Computed values

Calculations on a recoiling N atom in Si2N2O (sinoite structure, axes c < b < a, bonded to 3 Si, 200-atom cell at 0 K, kicked about 3° off the line of one of its bonds, towards that neighbour, 3° from pointing at a bonded neighbour, 167° from the c axis, on a line that passes 0.1 Å from the Si atom 1.7 Å ahead) with r²SCAN molecular dynamics yield a maximum PKA displacement at a recoil energy of 11.9 eV of 0.60 Å, a maximum PKA displacement at a recoil energy of 14.3 eV of 0.70 Å, a maximum PKA displacement at a recoil energy of 17.2 eV of 0.87 Å, a maximum PKA displacement at a recoil energy of 20.6 eV of 1.03 Å, a maximum PKA displacement at a recoil energy of 24.8 eV of 1.09 Å and a maximum PKA displacement at a recoil energy of 29.7 eV of 1.23 Å.
Calculations on Se on O's site in monoclinic HfO2 (P21/c) (threefold O site, neutral, Se relaxed off the site) with PBEsol (partly with r²SCAN force constants) + T-matrix (remark: not checked against measurements; the host's anharmonic force constants fit less well than usual) yield a first (lowest) phonon-scattering resonance frequency, from phase shifts, whether sharp or broad of 3.0 THz.
Calculations on Ti_C in 4H-silicon carbide (4H, Ti on the C(h) site, off-center (interstitial–vacancy-like), q = +1, 1 unpaired electron, 1×10²⁰ cm⁻³, no free-carrier scattering) with HSE06 (partly with r²SCAN force constants) + T-matrix and Boltzmann transport (remark: the same calculation in r2SCAN missed its lab check on dopants that give free carriers; the defect's scattering is probably a little low; leaves out scattering by the defect's spin or reorientation; from a small supercell, whose images affect the defect strongly) yield a phonon thermal conductivity normal to the c-axis at 300 K of 177 W/(m K) and a c-axis lattice thermal conductivity κ_L at 300 K of 160 W/(m K).
With PBEsol ΔSCF on r²SCAN+rVV10 geometries, we obtain for a surface O atom (bonded to H and Ta, and to Al of the adsorbate; 2.3 Å below the adsorbate-free surface's top heavy atom) beside the adsorbed product of the step O-H* + O-AlMe2* → (O)2AlMe* + CH4 (earlier: AlMe3 monomer binds at O-H and loses Me as CH4) on amorphous Ta2O5 surface at a coverage of 4.7 OH per nm² (coverage = 0.79/nm2) (remark: its lab check passed, but had no case like this; one small patch, and a learned potential made the glass; the surface is metastable, as it has a lower form; the product may have lower forms) an E_B(O 1s) (adsorbate-free surface E_vac = 0, calibrated to one experimental line) of 537.08 eV and a XPS chemical shift of O 1s from the substrate component of 1.74 eV.
With HSE06, we obtain for the H_i–Y_Zr center in HZO (HfZrO4) (Pc) (polar orthorhombic phase, Hf and Zr in alternate (001) planes, charge -1, spin 1/2, about C1 symmetry, nucleus: H with 1 O at 1.01 Å, 2 Hf at 2.40 to 2.41 Å, 1 Zr at 2.50 Å and 1 Y at 2.69 Å, part of the defect, 2.5 Å from the atom with the most spin) (remark: this charge is never the stable one) a ¹H Fermi contact coupling of 15.1 MHz, a ¹H dipolar hyperfine coupling T (A∥ = a_iso + 2T) of 19.2 MHz, an integrated spin magnetization in the atom's Voronoi volume of 0.209 electrons, a site-projected net spin of s character (PAW sphere) of 0.005 electrons and a l = 1 component of the spin population in the atom's PAW sphere of 0.014 electrons.
With r²SCAN+rVV10, we obtain for a freestanding rutile-type TiO2 (P42/mnm) nanosheet with (101) faces and a thickness of 6 cation layers (p(2×1), 1 × (3 O → 2 N) per face per 50 Å² cell) (remark: not checked against measurements) an average bond length in cation layer 1 from the surface (averaged over both surfaces) of 1.880 Å, an average bond length in cation layer 2 from the surface (averaged over both surfaces) of 1.931 Å and an average bond length in cation layer 3 from the surface (averaged over both surfaces) of 1.940 Å.
With DD-r²SCAN, we obtain for Mg_In in cubic indium oxide (at the In site with 6 O neighbors (average distance 2.19 Å), spin moment 1 μB in the 0 charge state and 0 μB in the -1 charge state, with the -1 charge state in a metastable structure) (remark: the same atoms are lower as another defect) a total mass-weighted distortion ΔQ (0/-1) of 3.04 amu^½ Å and a max. atomic displacement, 0/-1 of 0.29 Å.
With PBEsol, we obtain for manganese on Sc sites in the Al3Sc(111) / Ti-terminated TiN(111) coincidence interface (interfacial solute density of one atom per 0.87 nm², 1:4 surface cells in coincidence at 0°, TiN side strained by -3.4% and -3.4%) (remark: not checked against measurements; an idealized interface, with no sites tried inside the TiN) a segregation energy at the most stable site, relative to a substitutional site in bulk Al3Sc (negative = favorable segregation) of -0.84 eV.